Computed values

At the HSE06 on r²SCAN geometries level, a Zn atom (bonded to 5 O at 2.01 to 2.16 Å) in amorphous InGaZnO_x (In/Ga/Zn molar ratio 2/1/2) (pristine, quenched model 5) (remark: such values missed their lab check; a learned potential made the glass) shows a quadrupole coupling C_Q of ⁶⁷Zn of 16.9 MHz.
According to LAK on r²SCAN geometries, a Zn atom (bonded to 4 O; 2.66 Å from the defect) at interstitial H (charge -1; as a hydroxyl; nearest metals Zn at 2.3 Å, Zn at 2.4 Å, Zn at 2.4 Å, Zn at 2.7 Å and Ga at 2.9 Å) in a-GaZnO (Ga:Zn = 1:2) (remark: such values missed their lab check; a learned potential made the glass; it may ionize in a larger cell; metals trap two of the electrons, and in HSE06 such forms are almost never as stable as charge +1; includes a lasting rearrangement of the glass) has a quadrupole coupling C_Q of ⁶⁷Zn of -7.0 MHz.
According to DFT (r2SCAN), a Zn atom (bonded to 4 O and 1 H; to 4 O without the defect; 1.46 Å from the defect) at an O vacancy holding one H (charge -1; as H on metal; the missing O was bonded to 1 Ga and 2 Zn; nearest metals Zn at 1.5 Å, Zn at 2.1 Å, Ga at 2.7 Å, Ga at 2.9 Å and Ga at 3.4 Å) in a-GaZnO (Ga:Zn = 1:1) (remark: such values missed their lab check; a learned potential made the glass; metals trap two of the electrons) has a quadrupole coupling C_Q of ⁶⁷Zn of 38.4 MHz and a field-gradient asymmetry η of 0.61.
According to DFT (r2SCAN), a Zn atom (bonded to 4 O; 3.91 Å from the defect) at an O vacancy (charge 0; the missing O was bonded to 4 Zn; nearest metals Zn at 1.4 Å, Zn at 1.6 Å, Zn at 1.7 Å, Zn at 2.3 Å and Zn at 3.1 Å) in amorphous In-Zn oxide (In:Zn = 1:2) (remark: such values missed their lab check; a learned potential made the glass) has a quadrupole coupling C_Q of ⁶⁷Zn of 16.4 MHz and a field-gradient asymmetry η of 0.69.
At the DFT (r2SCAN) level, a Zn atom (bonded to 4 O at 1.85 to 2.06 Å) in amorphous InGaZnO_x (In/Ga/Zn molar ratio 2/1/3) (pristine, quenched model 6) (remark: such values missed their lab check; a learned potential made the glass) shows a quadrupole coupling C_Q of ⁶⁷Zn of -28.6 MHz and a field-gradient asymmetry η of 0.47.
At the LAK on r²SCAN geometries level, a Zn atom (with a share of the trapped electrons; neighbours O at 1.96, 2.07 and 2.26 Å; nearest metal Zn at 2.45 Å; 1.64 Å from the defect) at an O vacancy (charge 0; the missing O was bonded to 4 Zn; nearest metals Zn at 1.6 Å, Zn at 1.8 Å, Zn at 1.8 Å, Zn at 2.9 Å and Zn at 3.1 Å) in amorphous InGaZnO_x (In/Ga/Zn molar ratio 1/3/6) (remark: such values missed their lab check; a learned potential made the glass) shows a quadrupole coupling C_Q of ⁶⁷Zn of 22.2 MHz and a field-gradient asymmetry η of 0.83.
At the HSE06 on r²SCAN geometries level, a Zn atom (bonded to 4 O at 1.94 to 2.04 Å) in amorphous In-Zn oxide (In:Zn = 1:3) (defect-free, quenched sample 5) (remark: such values missed their lab check; a learned potential made the glass; the sign means little, as η is near 1) shows a quadrupole coupling C_Q of ⁶⁷Zn of -13.4 MHz.
At the HSE06 on r²SCAN geometries level, a Zn atom (bonded to 5 O and 1 H; to 4 O without the defect; 2.13 Å from the defect) at an O vacancy with one H 4.0 Å away (charge -1; as H on metal; the missing O was bonded to 4 Zn; the metals nearest to the vacant site are In at 1.9 Å, Zn at 2.0 Å, Zn at 2.0 Å, Zn at 2.0 Å and In at 3.2 Å) in a-InZnO (In:Zn = 1:5) (remark: such values missed their lab check; a learned potential made the glass; it may ionize in a larger cell; metals trap two of the electrons, and in HSE06 such forms are almost never as stable as charge +1) shows a quadrupole coupling C_Q of ⁶⁷Zn of -17.9 MHz.
According to LAK on r²SCAN geometries, a Zn atom (bonded to 4 O; 2.57 Å from the defect) at interstitial H (charge -1; as a hydroxyl; nearest metals Zn at 2.5 Å, Zn at 2.6 Å, Ga at 2.7 Å, In at 2.7 Å and In at 2.8 Å) in amorphous InGaZnO_x (In/Ga/Zn molar ratio 5/1/6) (remark: such values missed their lab check; a learned potential made the glass; it may ionize in a larger cell; metals trap two of the electrons, and in HSE06 such forms are almost never as stable as charge +1; includes a lasting rearrangement of the glass) has a quadrupole coupling C_Q of ⁶⁷Zn of -16.3 MHz.
According to LAK on r²SCAN geometries, a Zn atom (bonded to 4 O; 2.31 Å from the defect) at interstitial H (charge +1; as a hydroxyl; nearest metals Ga at 2.3 Å, Zn at 2.3 Å, Ga at 2.4 Å, Ga at 2.5 Å and In at 2.8 Å) in amorphous InGaZnO_x (In/Ga/Zn molar ratio 1/4/1) (remark: such values missed their lab check; a learned potential made the glass) has a quadrupole coupling C_Q of ⁶⁷Zn of 29.9 MHz.
At the DFT (r2SCAN) level, a Zn atom (bonded to 4 O at 1.91 to 2.03 Å) in amorphous Ga-Zn oxide (Ga:Zn = 5:1) (defect-free, quenched sample 5) (remark: such values missed their lab check; a learned potential made the glass) shows a quadrupole coupling C_Q of ⁶⁷Zn of -18.7 MHz and a field-gradient asymmetry η of 0.88.
According to HSE06 on r²SCAN geometries, a Zn atom (bonded to 6 O; to 5 O without the defect; 2.23 Å from the defect) at an O vacancy (charge +2; the missing O was bonded to 1 In, 2 Ga and 1 Zn; nearest metals In at 2.0 Å, Ga at 2.0 Å, Zn at 2.2 Å, Ga at 2.4 Å and Ga at 3.4 Å) in amorphous In-Ga-Zn oxide (In:Ga:Zn = 2:3:1) (remark: such values missed their lab check; a learned potential made the glass; includes a lasting rearrangement of the glass; the sign means little, as η is near 1) has a quadrupole coupling C_Q of ⁶⁷Zn of 11.7 MHz.
At the HSE06 on r²SCAN geometries level, a Zn atom (bonded to 4 O; 2.33 Å from the defect) at interstitial H (charge -1; as a hydroxyl; nearest metals Zn at 2.3 Å, Zn at 2.4 Å, Ga at 2.6 Å, Zn at 2.8 Å and Ga at 3.1 Å) in amorphous In-Ga-Zn oxide (In:Ga:Zn = 1:2:1) (remark: such values missed their lab check; a learned potential made the glass; metals trap two of the electrons, and in HSE06 such forms are almost never as stable as charge +1) shows a quadrupole coupling C_Q of ⁶⁷Zn of 27.5 MHz.
According to DFT (r2SCAN), a Zn atom (bonded to 4 O; to 5 O without the defect; 2.27 Å from the defect) at an O vacancy holding one H (charge -1; as H on metal; the missing O was bonded to 2 Ga and 2 Zn; nearest metals Zn at 1.3 Å, Ga at 1.9 Å, Ga at 2.4 Å, Zn at 2.5 Å and Zn at 2.9 Å) in amorphous InGaZnO_x (In/Ga/Zn molar ratio 1/1/4) (remark: such values missed their lab check; a learned potential made the glass; metals trap two of the electrons, and in HSE06 such forms are almost never as stable as charge +1) has a quadrupole coupling C_Q of ⁶⁷Zn of 14.0 MHz and a field-gradient asymmetry η of 0.56.
According to LAK on r²SCAN geometries, a Zn atom (with a share of the trapped electrons; neighbours O at 1.96, 1.99 and 2.08 Å; nearest metal In at 2.82 Å; 4.08 Å from the defect) at interstitial H (charge -1; as a hydroxyl; nearest metals Zn at 2.5 Å, In at 2.5 Å, Zn at 2.5 Å, In at 2.9 Å and Zn at 3.1 Å) in a-InZnO (In:Zn = 2:1) (remark: such values missed their lab check; a learned potential made the glass; it may ionize in a larger cell; metals trap two of the electrons, and in HSE06 such forms are almost never as stable as charge +1) has a quadrupole coupling C_Q of ⁶⁷Zn of -20.4 MHz and a field-gradient asymmetry η of 0.33.
According to HSE06 on r²SCAN geometries, a Zn atom (bonded to 5 O; 3.53 Å from the defect) at an O vacancy (charge 0; the missing O was bonded to 2 Ga and 1 Zn; nearest metals Ga at 1.5 Å, Ga at 1.6 Å, Zn at 1.9 Å, Ga at 3.5 Å and Zn at 3.5 Å) in amorphous InGaZnO_x (In/Ga/Zn molar ratio 1/3/2) (remark: such values missed their lab check; a learned potential made the glass) has a quadrupole coupling C_Q of ⁶⁷Zn of -25.4 MHz.
According to DFT (r2SCAN), a Zn atom (bonded to 4 O; 2.65 Å from the defect) at interstitial H (charge -1; as H on metal; nearest metals Ga at 1.7 Å, Ga at 1.8 Å, Zn at 2.7 Å, Zn at 3.0 Å and Ga at 3.1 Å) in a-GaZnO (Ga:Zn = 2:1) (remark: such values missed their lab check; a learned potential made the glass; usually not the lowest form at this charge) has a quadrupole coupling C_Q of ⁶⁷Zn of 23.4 MHz and a field-gradient asymmetry η of 0.21.
At the LAK on r²SCAN geometries level, a Zn atom (bonded to 4 O; 2.96 Å from the defect) at interstitial H (charge +1; as a hydroxyl; nearest metals Zn at 2.3 Å, Zn at 2.3 Å, Zn at 2.6 Å, Zn at 2.9 Å and In at 3.0 Å) in a-InZnO (In:Zn = 1:1) (remark: such values missed their lab check; a learned potential made the glass) shows a quadrupole coupling C_Q of ⁶⁷Zn of 22.4 MHz.
According to HSE06 on r²SCAN geometries, a Zn atom (bonded to 3 O and 1 H; to 4 O without the defect; 1.71 Å from the defect) at an O vacancy holding two H (charge 0; as two H on metals; the missing O was bonded to 4 Zn; nearest metals Zn at 2.0 Å, Zn at 2.1 Å, Zn at 2.4 Å, Zn at 2.8 Å and Zn at 2.9 Å) in a-GaZnO (Ga:Zn = 1:5) (remark: such values missed their lab check; a learned potential made the glass; includes a lasting rearrangement of the glass) has a quadrupole coupling C_Q of ⁶⁷Zn of 28.8 MHz.
At the LAK on r²SCAN geometries level, a Zn atom (bonded to 5 O; 3.79 Å from the defect) at an O vacancy holding one H (charge +1; as H on metal; the missing O was bonded to 3 In and 1 Ga; nearest metals Ga at 1.9 Å, In at 2.2 Å, In at 2.3 Å, In at 2.7 Å and Zn at 3.0 Å) in amorphous In-Ga-Zn oxide (In:Ga:Zn = 3:1:2) (remark: such values missed their lab check; a learned potential made the glass; the sign means little, as η is near 1) shows a quadrupole coupling C_Q of ⁶⁷Zn of -15.1 MHz.